According to r2SCAN+rVV10, KLiS (space group P4/nmm) has a density of 2.04 g/cm³, an energy above competing phases of -51 meV/atom and a cohesive energy of 3.32 eV/atom.
According to r2SCAN+U, CoMnTeO6 (space group P4_2nm) has a density of 5.98 g/cm³ and an energy above competing phases of -7 meV/atom.
At the r2SCAN level, VC (space group P6_3/mmc) shows a density of 5.79 g/cm³, a cohesive energy of 6.68 eV/atom and a states at Fermi level of 0.29 per eV per atom. As measured, VC (NaCl-type, Fm-3m) has a cohesive energy of 6.865 eV per atom. As measured, VC (face-centred cubic, Fm-3m) has a density of 5.77 g/cm³.
According to r2SCAN, CaRu2GeSi (space group P4/nmm) has a density of 6.54 g/cm³, an energy above competing phases of -1 meV/atom, a cohesive energy of 5.32 eV/atom and a states at Fermi level of 0.39 per eV per atom.
At the r2SCAN level, Co4Si3B (space group R3) shows a density of 6.88 g/cm³, a cohesive energy of 5.20 eV/atom and a states at Fermi level of 0.289 per eV per atom.
At the r2SCAN+U level, CoB2O4 (space group C2/c) shows a density of 4.35 g/cm³.
According to r2SCAN+rVV10, MnCrTeI (space group P-3m1) has a density of 5.56 g/cm³, an energy above competing phases of 171 meV/atom and a cohesive energy of 3.16 eV/atom.
According to r2SCAN+rVV10, Bi2TiO5 (space group I4mm) has a density of 6.76 g/cm³, an energy above competing phases of 173 meV/atom and a cohesive energy of 5.01 eV/atom.
According to r2SCAN+rVV10, BaBe3Te4 (space group Ama2) has a density of 5.06 g/cm³, an energy above competing phases of 89 meV/atom and a cohesive energy of 3.77 eV/atom.
At the r2SCAN+U level, LaVO3 (space group I4/mcm) shows a density of 6.54 g/cm³ and an energy above competing phases of 7 meV/atom.
According to r2SCAN, YPt2Ge2 (space group P4/nmm) has a density of 11.25 g/cm³, a cohesive energy of 5.58 eV/atom and a states at Fermi level of 0.50 per eV per atom.
According to r2SCAN, HfZrNi4Si4 (space group P4/mmm) has a density of 7.61 g/cm³, an energy above competing phases of -1 meV/atom, a cohesive energy of 5.74 eV/atom and a states at Fermi level of 0.48 per eV per atom.
According to PBE, Rb2ICl2 (space group Cmmm) has a density of 2.40 g/cm³, an energy above competing phases of 22 meV/atom and a cohesive energy of 2.71 eV/atom.
At the r2SCAN level, NaHfReH6 (space group P3m1) shows a density of 6.93 g/cm³, an energy above competing phases of 123 meV/atom and a cohesive energy of 3.45 eV/atom.
At the r2SCAN+U level, Ag3Ni2F7 (space group Amm2) shows a density of 6.11 g/cm³.
According to r2SCAN+rVV10, Ba3LaAcSb2Se3 (space group R3m) has a density of 5.71 g/cm³ and a cohesive energy of 4.84 eV/atom.
At the PBE level, Na2Be5As4 (space group Imm2) shows a density of 3.54 g/cm³, an energy above competing phases of 58 meV/atom, a cohesive energy of 3.18 eV/atom and a states at Fermi level of 0.05 per eV per atom.
At the r2SCAN level, CrVO4-type VPO4 (space group Cmcm) shows a density of 3.77 g/cm³, an energy above competing phases of -52 meV/atom and a cohesive energy of 5.79 eV/atom.
According to r2SCAN+rVV10, Rb2SnI4 (space group Cmce) has a density of 3.99 g/cm³, an energy above competing phases of 45 meV/atom and a cohesive energy of 2.74 eV/atom.
According to r2SCAN, LiVO3 (space group C2/c) (nonmagnetic calculation) has a density of 3.49 g/cm³ and a cohesive energy of 5.43 eV/atom. Measurements on LiVO3 (C2/c) find a density of 3.005 g/cm³ (single crystal, Archimedes).
At the r2SCAN level, Ni2Ga2S5 (space group P-3m1) shows a density of 4.14 g/cm³, an energy above competing phases of 3 meV/atom and a cohesive energy of 3.98 eV/atom.
At the r2SCAN+U level, FeCrVO7 (space group C2/m) shows a density of 3.12 g/cm³ and an energy above competing phases of 24 meV/atom.
At the r2SCAN level, LiTi2O2 (space group R-3m) shows a density of 4.16 g/cm³, a cohesive energy of 5.67 eV/atom and a states at Fermi level of 0.368 per eV per atom.
According to PBE, ZnWO4 (space group F-43m) has a density of 3.28 g/cm³, an energy above competing phases of -43 meV/atom and a cohesive energy of 5.63 eV/atom. In experiments on ZnWO4 (sanmartinite, P2/c), the density is 7.872 g/cm³ (X-ray density).
At the r2SCAN level, Li2ZnO2 (space group F-43m) shows a density of 3.72 g/cm³ and a cohesive energy of 3.88 eV/atom.
At the r2SCAN+U level, Ca2FeSbO6 (space group P21/c) shows a density of 5.03 g/cm³ and an energy above competing phases of -20 meV/atom.
According to r2SCAN, RbCoS2 (space group R-3m) has a density of 4.47 g/cm³, an energy above competing phases of 101 meV/atom and a cohesive energy of 3.59 eV/atom.
At the r2SCAN level, CuNbS2 (space group P-6m2) shows a density of 5.10 g/cm³, an energy above competing phases of 88 meV/atom and a cohesive energy of 4.98 eV/atom.
At the r2SCAN level, RbNb2O4 (space group Pmm2) shows a density of 5.21 g/cm³, an energy above competing phases of 13 meV/atom, a cohesive energy of 6.14 eV/atom and a states at Fermi level of 0.21 per eV per atom.
At the r2SCAN+rVV10 level, GaBr (space group Fm-3m) shows a density of 4.18 g/cm³ and a cohesive energy of 2.72 eV/atom.
According to r2SCAN, ScTcSi (space group Pnma) has a density of 5.92 g/cm³, an energy above competing phases of -70 meV/atom, a cohesive energy of 5.77 eV/atom and a states at Fermi level of 0.44 per eV per atom.
According to r2SCAN, Fe2S3 (space group Cmc2_1) has a density of 3.20 g/cm³, an energy above competing phases of 77 meV/atom and a cohesive energy of 4.10 eV/atom. Measurements on Fe2S3 (phase not stated) find a density of 4.3 g/cm³ (given as specific gravity).